First-principles data

compound & symmetry & functional & reflectance at 589 nm [%] & refractive index at 589 nm & extinction coefficient at 589 nm & refractive index at 193 nm & extinction coefficient at 193 nm \\
\hline
Ga₃AlNSb₃ & R3m, No. 160 & PBEsol & 38.79 & 4.035 & 1.008 & 0.968 & 2.287 \\